Simulation summary

Within LDA, MoCl6 [P-31m] (at 1 GPa) is found to have a min. optical phonon freq. at Γ (imag. as negative) of 89.41 cm^-1. Within vdW-DF2, Sr3ZnCuO5 [Imm2] is found to have a cell volume per atom of 15.4 Å³ per atom. Within vdW-DF-C09, BaZrP2 [R-3m] is found to have a ΔE_f of -1.28 eV/atom. Within LDA, BiNa2Te4Y [P2/m] (remark: doubtful: it includes the strain energy of another functional's geometry) is found to have a ΔE_f of -0.90 eV/atom. Within PBEsol, Cu3NbS3Se [R3m] is found to have an orientationally averaged effective hole mass (harmonic average) of 0.674 m0, a shear modulus (VRH average) of 28.02 GPa, an E_VRH of 69.55 GPa, an elastic stiffness coefficient c11 of 78.17 GPa and an elastic stiffness coefficient c12 of 22.65 GPa. Within PBEsol, CdCsLiO2 [P3m1] is found to have a Debye temperature from elastic constants of 278.3 K. Ag2LaLi [R-3m] was studied in HSE06, where its cell volume per atom equals 23.8 Å³ per atom. Cu2NiRh [Pmm2] was studied in AM05, where its computed energy gap equals 0.00 eV.